Computed values

| formula | space group | functional | field gradient Vzz (Ba) [×10²¹ V/m²] | field gradient's asymmetry (Ba) | quadrupole coupling size (Ba) [MHz] | highest NQR line (Ba) [MHz] | field gradient Vzz (N) [×10²¹ V/m²] | field gradient's asymmetry (N) |
|---|---|---|---|---|---|---|---|---|
| Ba₂NF | P3̄m1, No. 164 | r²SCAN | -6.07 | 0.00 | 34.7 | 17.3 | 0.46 | 0.00 |